DFT results

AgCuAl2O4 (#187); EV93; theoretical direct band gap 2.021 eV
Pb2ZrCaO6 (#99), in the unit cell of CaTiPb2O6; r2SCAN; theoretical direct band gap 2.460 eV
NaSbV4O12 (P-1), +3% biaxial strain in the (001) plane, other dimensions held; HSE06; theoretical direct band gap 2.597 eV
gallium arsenate (GaAsO4) (#14), in the unit cell of ScAsO4; PBEsol0; theoretical direct band gap 2.430 eV
Fe2Sr2NaN3 (#15), under uniaxial strain of -1.5% in the [100] direction; HSE06; theoretical direct band gap 1.782 eV; largest on-site spin moment 3.067 μ_B
C6Al2Cl10N2S4 (P-1), -2% uniaxial strain along [001]; r2SCAN+D3(BJ); theoretical direct band gap 0.886 eV
AlGa2PSe3 (#8), in the unit cell of Ga2AlAsSe3; PBEsol; theoretical direct band gap 0.455 eV
SnGa4Sb2Te (#42); HSE06; theoretical direct band gap 0.355 eV
Al3BNP3 (#8), biaxial ε∥ = -2%, (010) plane; revM06; theoretical direct band gap 2.644 eV; median ħω of optical transitions 7.366 eV
C8H18N2O4 (#12); HSE06+D3(BJ); theoretical direct band gap 6.898 eV
Sc2S2Se (R-3m); DD-r2SCANH; theoretical direct band gap 3.383 eV
SnSi3 (#115); PBEsol (remark: doubtful: the gap is so narrow that the bands may be crossed or inverted); theoretical direct band gap 0.404 eV